{"formula": "dissociation of adsorbed OSiO into adsorbed SiO and an adsorbed O atom on Ni-terminated δ-Ni2Si(100) (axes b < a < c)", "xc": "harmonic transition-state theory on rev-vdW-DF2", "remark": "this method missed its lab check on barriers", "log10 of the rate constant of the forward reaction in s⁻¹ at 200 °C": 6.2, "log10 of the rate constant of the forward reaction in s⁻¹ at 300 °C": 7.4, "log10 of the rate constant of the forward reaction in s⁻¹ at 400 °C": 8.2, "base-10 logarithm of the per-site reverse rate constant in s⁻¹ at 300 °C and unit coverages": 10.3}
{"formula": "tungsten silicide", "sg": "I4/mmm", "case": "silver replacing tungsten", "xc": "r²SCAN", "net Bader charge of silver [e]": -0.22, "Ag magnetic moment [Bohr magnetons]": 0.0, "relaxation volume [Å³]": 6.1, "shortest Ag-Si interatomic distance [Å]": 2.67, "shortest Ag-W interatomic distance [Å]": 3.22}
{"formula": "fluorinated monoclinic HfO2(-111), with 18.3 F per nm²", "case": "top Hf atom (originally bonded to already come out onto the surface, 6.3 Å from its site, and has 6 F) carrying 2 CH3CN, in a rebuilt form of the surface, 1.31 nm² cell", "xc": "r2SCAN+rVV10", "remark": "the surface has many rebuilt forms, and lower ones may exist; the surface is metastable, as it has a lower form", "q_Bader(Hf) [e]": 2.87, "sum of the Bader charges of the ligands [e]": 0.20, "Hf atom outward displacement [Å]": -0.05, "shortest Hf–surface bond length [Å]": 2.14, "remaining back-bond count of the Hf atom to the surface": 3}
{"formula": "densified amorphous SiO2 network", "case": "one HF molecule, closest guest–host pair H···O at 1.38 Å, in one cell's bottleneck, bounded by a ring of 6 Si plus 6 O and centred 1.8 Å from the nearest atom of the glass without the guest", "xc": "transition-state theory on r2SCAN+rVV10", "remark": "not checked against measurements; the glass is a bond-switching model; uncertain by an order of magnitude or more; a real film may be far more permeable", "decimal logarithm of the permeability P (mol m⁻¹ s⁻¹ Pa⁻¹) of that simulation cell in the dilute-gas limit at 200 °C": -27.1, "decimal logarithm of the permeability P (mol m⁻¹ s⁻¹ Pa⁻¹) of that simulation cell in the dilute-gas limit at 400 °C": -23.7, "decimal logarithm of the permeability P (mol m⁻¹ s⁻¹ Pa⁻¹) of that simulation cell in the dilute-gas limit at 900 °C": -20.2}
{"formula": "H2S adsorbed on GaN(10-10), with one F on each top Ga and one H on each top N", "case": "intact molecule, surface coverage 1.01 nm^-2", "xc": "r2SCAN+rVV10", "sum of the net atomic Bader charges over the adsorbate [e]": 0.06, "vacuum-level change caused by the adsorbate [eV]": -0.20}
{"formula": "anatase-phase TiO2", "case": "(112)-oriented film under -0.5% biaxial strain, space group C2/c, axes of the ideal anatase cell with a ≤ b", "xc": "LDA", "remark": "the same calculation in r2SCAN+rVV10 missed its lab check; r2SCAN+rVV10 missed a lab check of how strain shifts anatase's soft mode", "polar soft-mode frequency ωSM along a [cm-1]": 240, "soft-mode frequency along the b axis [cm-1]": 240, "soft-mode frequency ωs in the c direction [cm-1]": 349, "fraction of the a-axis ionic permittivity due to the soft mode": 0.39, "ratio of the soft-mode dielectric strength to the ionic permittivity along b": 0.39, "fraction of the c-axis ionic permittivity due to the soft mode": 1}
{"formula": "reaction HCOOH* → HCO* + OH* on Mo(110) precovered with 1.7 PhEt per nm²", "case": "1.75 nm² cell, PhEt: ethylbenzene", "xc": "rev-vdW-DF2", "remark": "this method missed its lab check on clean surfaces' barriers; the search may have missed a lower arrangement of the layer; any barrier to entering the layer is left out", "TS energy vs. gas-phase reactant [eV]": -1.32}
{"formula": "SiGe (F-43m) with Ga on 6.25% of the Ge sites (1.5×10²¹ cm⁻³)", "case": "ordered alloy, periodic array of neutral dopants, at the undoped r2SCAN lattice, no spin-orbit coupling", "xc": "r²SCAN", "remark": "not checked against measurements", "distance of EF below the VB edge [eV]": 0.428, "CBM position above EF [eV]": 1.130}
{"formula": "gas-phase dissociation SnH2Cl⁺ → SnH2⁺ (as loosely held pieces) + Cl", "xc": "ωB97M-V//ωB97X-D3(BJ)", "remark": "not checked against measurements", "fragmentation energy at 0 K [eV]": 2.75}
{"formula": "B82-Zr2Al", "sg": "P63/mmc", "case": "r2SCAN structure", "xc": "r2SCAN + spin-orbit coupling + Boltzmann transport with a constant relaxation time", "remark": "the same calculation in r2SCAN missed its lab check on Hall coefficients for a constant mean free path; a component's sign depends on the scattering that is assumed", "weak-field ordinary Hall coefficient at 295 K with the magnetic field along the a axis [×10⁻¹⁰ m³/C]": 0.066, "RH (ordinary, B → 0, B ∥ c, T = 295 K, negative if electron-like) [×10⁻¹⁰ m³/C]": 4.16, "directional mean of the ordinary Hall coefficient for ωcτ ≪ 1 at 295 K (RH < 0 for electrons) [×10⁻¹⁰ m³/C]": 1.43}
{"formula": "75% Zr-substituted polar orthorhombic HfO2 (Pca21) with layer-by-layer dopant filling of adjacent cation planes normal to b", "case": "Zr24Hf8O64 supercell, zero stress", "xc": "HSE06", "tr(ε^S)/3 (static, relative)": 23.7, "static relative permittivity εr along the long axis a at constant strain": 20.3, "static relative permittivity εr along the b axis at constant strain": 25.6, "εcc(0) at fixed strain, c being the polar axis": 25.1}
{"formula": "clean C54-TiSi2(001)", "case": "surface Si atom (bonded to 2 Si and 4 Ti, and to Co of the adsorbate; level with the adsorbate-free surface's top heavy atom; one of 2 alike) beside intact adsorbed CoCp2, coverage 0.64 × 10¹⁴ cm⁻²", "xc": "r2SCAN ΔSCF on r2SCAN+rVV10 geometries", "remark": "its lab check passed, but had no case like this; the thin slab distorts; the surface is metastable, as it has a lower form; partly dissociated, with a bond stretched by over 18%", "Si 2p3/2 core-electron binding energy (CEBE) from EF on a scale anchored to one measured line [eV]": 99.06, "silicon 2p3/2 core-electron binding energy shift (ΔCEBE) from the same level in the substrate [eV]": 0.08, "initial-state part of BE(Si 2p3/2) − BE(substrate Si 2p3/2) [eV]": 0.10, "core-hole screening contribution to the Si 2p3/2 BE shift relative to the substrate signal [eV]": -0.02}